First-principles data

the aqueous cleavage of the Si-O bond of Si(OH)3-OGe(OH)3 (a cluster model of SiGe's oxide) by HF with H3O⁺, 3 further explicit waters, etchant at 1 mol/L, its parts already together, associative path; r²SCAN-D4/SMD//B3LYP-D4 (remark: this method missed its lab check; in ωB97M-V/SMD it lies below a neighboring minimum, so is no barrier from that side); Gibbs energy ΔG of transition state 2 (transfer of hydrogen) relative to the infinitely separated reactants at 25 °C 19.1 kJ mol⁻¹
H2PO4⁻-mediated hydrolysis of the Si–O linkage in the SiO2 model compound SiF3-OSiH3 under aqueous conditions, 3 further explicit waters, etchant at 1 mol/L, associative path; ωB97M-V/C-PCM//B3LYP-D4 (remark: this method missed its lab check; in ωB97M-V/SMD it lies below a neighboring minimum, so is no barrier from that side); Gibbs energy ΔG at 25 °C of transition state 2 (2 hydrogen transfers) referenced to infinitely separated reactants 3.6 kJ mol⁻¹; Gibbs free energy of TS3 (H transfer) relative to the separated reactants at 25 °C 6.6 kJ mol⁻¹
aqueous acid attack by H3O⁺ on cluster-modeled GaAs (GaCl2(H2O)-AsH2) with hydrolytic Ga-As bond rupture, 3 further explicit waters, etchant at 1 mol/L, hydrolysis; ωB97M-V/SMD//B3LYP-D4 (remark: this method missed its lab check; in ωB97M-V/SMD it lies below a neighboring minimum, so is no barrier from that side; includes the metal's uptake of water; the metal may hold too few waters); relative free energy of TS2 at 25 °C (Ga-As cleavage, separated reactants taken as zero) 27.6 kJ mol⁻¹
Ga-P bond-breaking step in wet etching of GaP (modeled by the Ga(OH)2(H2O)-PH2 cluster) by liquid water, 3 further explicit waters, in pure water, hydrolysis; ωB97M-V/C-PCM//B3LYP-D4 (remark: this method missed its lab check; in ωB97M-V/SMD it lies below a neighboring minimum, so is no barrier from that side; includes the metal's uptake of water; the metal may hold too few waters); relative free energy of TS2 at 25 °C (Ga-P cleavage, separated reactants taken as zero) -1.5 kJ mol⁻¹
cleavage of the Si–N bond of the silicon nitride cluster model Si(NHSiH3)(NH2)2-NHSiH3 by HF in aqueous solution, 3 further explicit waters, etchant at 1 mol/L, associative path; LC-ωPBE-D3(BJ)/SMD//B3LYP-D4 (remark: this method missed its lab check; in ωB97M-V/SMD it lies below a neighboring minimum, so is no barrier from that side); Gibbs energy ΔG at 25 °C of transition state 2 (2 hydrogen transfers) referenced to infinitely separated reactants 12.0 kJ mol⁻¹; Gibbs free energy of TS3 (H transfer) relative to the separated reactants at 25 °C 15.8 kJ mol⁻¹; ΔG‡ of TS4 (Si–N bond scission) measured from the separated reactants at 25 °C -1.3 kJ mol⁻¹
Si-Ge bond-breaking step in wet etching of SiGe (modeled by the SiH3-GeH3 cluster) by liquid water, 3 further explicit waters, in pure water, direct path with no adduct; r²SCAN-D4/SMD//B3LYP-D4 (remark: this method missed its lab check; in ωB97M-V/SMD it lies below a neighboring minimum, so is no barrier from that side); Gibbs energy ΔG at 25 °C of transition state 2 (2 hydrogen transfers) referenced to infinitely separated reactants 71.5 kJ mol⁻¹
aqueous cleavage of the Si-O bond of Si(CH2SiH3)(OH)2-OSiH3 (a cluster model of a low-k film or a silane's monolayer) by HF with H3O⁺, 3 further explicit waters, etchant at 1 mol/L, its parts already together, associative path; LC-ωPBE-D3(BJ)/SMD//B3LYP-D4 (remark: this method missed its lab check; in ωB97M-V/SMD it lies below a neighboring minimum, so is no barrier from that side); Gibbs energy ΔG of transition state 2 (transfer of hydrogen) relative to the infinitely separated reactants at 25 °C 31.1 kJ mol⁻¹; fourth transition-state free energy with respect to infinitely separated reactants (hydrogen transfer, 25 °C) 44.1 kJ mol⁻¹; free-energy difference at 25 °C (fifth transition state, with Si–O cleavage, minus separated reactants) 49.7 kJ mol⁻¹
the aqueous cleavage of the Si-O bond of Si(CH=CH2)(OH)2-OSiH3 (a cluster model of a low-k film or a silane's monolayer) by HF, 3 further explicit waters, etchant at 1 mol/L, associative path; ωB97M-V/C-PCM//B3LYP-D4 (remark: this method missed its lab check; in ωB97M-V/SMD it lies below a neighboring minimum, so is no barrier from that side); Gibbs energy ΔG of transition state 2 (transfer of hydrogen) relative to the infinitely separated reactants at 25 °C 48.4 kJ mol⁻¹; Gibbs energy ΔG of the Si–O bond-breaking transition state TS3 at 25 °C referenced to infinitely separated reactants 39.5 kJ mol⁻¹